Simulation summary

Within r²SCAN+rVV10, the molybdenum disulfide/lead iodide vdW heterojunction is found to have a binding energy of 11.8 meV/Å², a spacing of 3.59 Å and an interface dipole of 0.0797 eV.
the magnesium thioaluminate/zirconium nitride iodide vdW heterojunction was studied in r²SCAN+rVV10, where its binding energy equals 13.6 meV/Å², its spacing equals 3.68 Å and its interface dipole equals -0.0176 eV.